Computed values

With r2SCAN+U, we obtain for orthorhombic CuSbF₇ [Imma] a formation energy of -2.3 eV/atom.
Calculations on monoclinic C₁₂H₆N₁₈ORb₂ [C2/c] with r2SCAN+rVV10 yield a formation energy of -0.1 eV/atom.
Calculations on triclinic Fe₂Mg₃O₅ [P-1] with r2SCAN+U yield a formation energy of -2.4 eV/atom.
With r2SCAN, we obtain for rhombohedral UBi₆O₁₂ [R-3] a formation energy of -1.7 eV/atom.
Calculations on monoclinic In₂Zn₄Sc₃ [C2/m] with r2SCAN yield a formation energy of -0.4 eV/atom.
Calculations on monoclinic PuNp₂U₃N₆ [C2/m] with r2SCAN yield a formation energy of -1.6 eV/atom.
Calculations on Rb3LiTc2O8 [P-3m1] with r2SCAN yield a formation energy of -1.8 eV/atom.
With r2SCAN, we obtain for monoclinic AlGa₅Ti₆ [C2/m] a formation energy of -0.5 eV/atom.
With r2SCAN, we obtain for SrCa2AlO [P4/mmm] a formation energy of -1.3 eV/atom.
Calculations on monoclinic C₆H₈CdI₂N₄ [C2/c] with r2SCAN+rVV10 yield a formation energy of -0.1 eV/atom.
Calculations on Na5PbO5 [C2/m] with r2SCAN yield a formation energy of -1.3 eV/atom.
With r2SCAN, we obtain for orthorhombic FeLuC₂ [Amm2] a formation energy of -0.3 eV/atom.